First-principles data

crystal; space group; system; functional; result
hexagonal ZnMgY(21-30); P-62m; -; DFT-r2SCAN; surface energy 1.24 J/m2
Er2FeCo2; Cmce; (130) surface; DFT-r2SCAN; surface energy 1.57 J/m2
Sr3SiO; Pnma; Sr vacancy; the study of a defect (r²SCAN+rVV10, against HSE06's band edges); defect's formation energy in mid-gap, under the growth that favours it 1.33 eV
triclinic OsCd8Hg7Te8S8; P1; -; r²SCAN with spin-orbit coupling; "spin splitting at the valence edge in r2SCAN 105 meV; spin splitting at the conduction edge in r2SCAN 46 meV; linear coefficient of the conduction edge's spin splitting in r2SCAN 0.91 eV Å; share of Rashba's pattern in the conduction edge's spins in r2SCAN 97 %; share of the conduction edge's spins on one axis in r2SCAN 63 %"